| formula | space group | case | functional | electron affinity [eV] |
|---|---|---|---|---|
| HgGeS | - | (11-20) surface slab, thickness of about 9 Å, with substitution of the outermost Ge by Pb | r2SCAN meta-GGA | 3.4 |
| ZnBaOS (1 0 0) | No. 29 | 12.5 Å thick film | sX-LDA | 2.2 |
| RbHgTlCl6 | P312 | (11-20) surface, 3.4 Å film | HISS | 4.0 |
| ZnHg3Se2Te2 (11-20) | No. 160 | 8.8 Å thick film | GAM | 4.2 |